Simulation summary

Formula & Symmetry & System & Functional & Mean atomic volume [Å3/atom] \\
\hline
BaSrTi₂O₆ & Amm2, orthorhombic & (001) in-plane biaxial strain of -2.4% & DFT (r2SCAN) & 12.0 \\
BaSrZr2O6 & P4/mmm & - & DFT-PBEsol & 14.4 \\